First-principles data

With DFT (r2SCAN), we obtain for Na2LiCu3N2 (No. 12) a dω/dP of the highest-frequency Γ-point mode of 19.89 cm⁻¹ per GPa, a mode Grüneisen parameter of the highest-frequency zone-center phonon of 1.52, a Raman pressure coefficient ∂ω/∂p (highest-frequency Raman line) of 9.81 cm⁻¹ per GPa, a lowest mode Grüneisen parameter among Γ-point phonons above 50 cm⁻¹ of -0.39, a bulk modulus under hydrostatic pressure of 60 GPa and an ω_max(Γ) without LO-TO splitting of 784 cm-1.

With DFT (r2SCAN), we obtain for TlPb4CuTe5 (I-4) a DOS effective mass m_d* for holes of 1.375 mₑ, a VB1–VB2 splitting at the VBM of 0.46 eV and a complexity factor N_v*K* for electrons of 4.1.

With DFT (r2SCAN), we obtain for PtGaAl (F-43m) (wavelength: 633, thickness: 10) a CIELAB b* of 27, a C* value in CIELAB colour space of 28, a solar absorptance of a flat surface of 19 %, a light transmittance τ_v of a layer of thickness 10 nm under daylight illumination of 54 %, a width of the photon-energy interval showing hyperbolic behaviour of 0.00 eV and a 633 nm reflectivity contrast between light polarizations of 0 points.

Calculations on CaHg2 (No. 191) with DFT (r2SCAN) yield a ρ of 9.69 g/cm³, an energy above the lowest-energy combination of other phases of -35 meV atom⁻¹, a cohesive energy of 1.53 eV atom⁻¹ and a N(E_F) of 0.42 per eV per atom.

With DD-r2SCANH with spin-orbit coupling, we obtain for Hg3Te2I2 (No. 5) an offset of the lowest direct gap above the band gap computed with DD-r²SCANH of 0.01 eV.

With DFT (r2SCAN), we obtain for InTaS2 (No. 187) (wavelength: 633, thickness: 10) a minimum plasma energy over polarizations of 2.41 eV, a reflectivity at 633 nm of 32 %, a plasmonic FOM (−Re ε/Im ε) at 633 nm of 0.00, a perceptual lightness L* of 63, a CIELAB red–green component of 3 and a CIELAB b* of -11.

With at 532 nm, r2SCAN carried to HSE06's gap by Miller's rule, we obtain for LiHg(BF4)F2 (No. 1) (wavelength: 532) a maximum phase-matched d_eff at 532 nm of 0.28 pm/V, a phase-matched figure of merit d_eff²/n³ at 532 nm of 0.03 pm²/V², a d_powder(532 nm) of 0.26 pm/V and a max. d_SHG (all polarizations parallel, λ = 532 nm) of 0.39 pm/V.

With r2SCAN+rVV10, we obtain for YbO (Fm-3m) a ρ of 11.74 g/cm³, an energy above the lowest-energy combination of other phases of -169 meV atom⁻¹, a cohesive energy of 5.81 eV atom⁻¹ and a N(E_F) of 0.52 per eV per atom.